First-principles data

crystal, space group, case, method, remark, result, measured
orthorhombic CoNi2Si6, "Immm, No. 71", "(100)-oriented surface, slab thickness = 5.7 Å", DFT (PBE), doubtful, N(E) within ~0.2 eV of E_F 0.534 states/eV per atom, -
monoclinic SiGe, "Pm, No. 6", -, DFT (PBE), -, formation enthalpy 0.02 eV/atom, -
fluorite-type NiSi2, -, "(111)-oriented surface, slab thickness = 9.4 Å", DFT (PBEsol), doubtful: it includes the strain energy of another functional's geometry, surface energy σ 1.21 J m-2, -
rhombohedral ScAlO3, "R3c, No. 161", "(11-20)-oriented surface, slab thickness = 5.0 Å", MACE-MPA-0 (machine-learned potential), -, surface energy σ 1.29 J m-2, -
monoclinic InAlSe2Te, "Cm, No. 8", "2D form, number of layers: 2", PBE+D3(BJ), -, N(E) within ~0.2 eV of E_F 0.129 states/eV per atom, -
BiSb5Se3Te6, Cm, -, r2SCAN+rVV10, doubtful: the gap is so narrow that the bands may be inverted, electron effective mass 0.09 m0, -
monoclinic GeSi2N4, "Cc, No. 9", "Sb_Si (site 2 of 2), 1 of 8 replaced", TASK, -, largest local spin magnetic moment μ_spin 0.204 μB, -
monoclinic W2MoGe2Si4, "Cm, No. 8", "Zn_Si (next to 2 Ge, 3 Mo, 3 Si and 2 W), 1 of 12 replaced", DFT (PBEsol), -, N(E) within ~0.4 eV of E_F 0.244 states/eV per atom, -
InGaAlSb3, Imm2, "(100) surface, 4.4 Å film", PBE+D3, doubtful: it includes the strain energy of another functional's geometry, surface energy σ 0.54 J m-2, -
rhombohedral NiBrI, "R3m, No. 160", "H_i (q = 0), 24-atom supercell", PBE+D3(BJ), -, total magnetization of the cell 0.996 μB; largest local spin magnetic moment μ_spin 1.259 μB, -
monoclinic Al2InGaN4, "Pm, No. 6", -, DFT (PBE), -, shear modulus (VRH average) 92.54 GPa; polycrystalline Young's modulus (Hill) 234.2 GPa; formation energy referenced to the Pm phases of In3GaN4 and Al3GaN4 35.97 meV/atom; Hill-averaged Poisson ratio 0.265; estimated Vickers hardness (empirical correlation) 13.97 GPa; polycrystalline longitudinal elastic wave velocity v_l 7.589 km s⁻¹, -
rhombohedral Pb2SSe, "R3m, No. 160", -, PET-MAD-S 1.6 (machine-learned potential), -, average volume per atom 28.1 Å³ per atom, -
hexagonal ZrS2, "P6_3mc, No. 186", "2D form, number of layers: 3", HSE06@PBE, -, calculated minimum direct band gap 2.778 eV, -
orthorhombic IrSbS, "Pmn2_1, No. 31", "(100)-oriented surface, slab thickness = 3.8 Å", HSE06@PBE, -, electron affinity 4.45 eV, -
Cs2ZrI6, Fm-3m, "(111) surface, 20.0 Å film", HSE06@PBE, -, ionisation energy 6.19 eV, -
monoclinic TaTi2Ge2Si4, "P2, No. 3", -, optB88-vdW, -, average volume per atom 15.3 Å³ per atom, -
Ge2STe, Cm, "(010) surface, 9.9 Å film", HSE06@PBE, -, calculated minimum direct band gap 1.059 eV, -
CsTlClI, P4mm, "neutral I vacancy, 32-atom cell, from the pure elements", DFT (PBEsol), -, ΔE_f 2.97 eV, -
rhombohedral C, "R-3m, No. 166", "O_C (site 2 of 2), 1 of 64 replaced", HSEsol, -, calculated occupied-unoccupied gap 0.180 eV, -
trigonal Mo2SSe3, "P3m1, No. 156", "V_Mo (q = 0) (next to 6 Se), (0001) biaxial strain ε = -1%, 24-atom cell, relative to the pure elements", MACE-MPA-0 (machine-learned potential), doubtful: it includes the strain energy of another functional's geometry, ΔE_f 3.71 eV, -
rock-salt CdS, Fm-3m, "(110) surface, 13.3 Å film", hybrid DFT (HSE06), -, calculated minimum direct band gap 0.845 eV, "bulk CdS (wurtzite, P63mc): band gap = 2.42 eV (at Γ)"
HfZrTiWSi8, P2, -, SCAN, -, N(E) within ~0.4 eV of E_F 0.289 states/eV per atom, -
monoclinic RuNiSi2, "P2_1, No. 4", -, DFT (PBEsol), without LO-TO splitting, maximum zone-center phonon frequency (no LO-TO splitting) 440 cm⁻¹, -
TiWN, P3m1, "Mo substituting for W, 1 in 9", DFT (PBEsol), -, cell parameter a 2.981 Å; c-axis lattice parameter 4.649 Å; ⟨d⟩ from the doped site to its 3 NNs 2.109 Å; relative change in volume per atom 0.035 %, -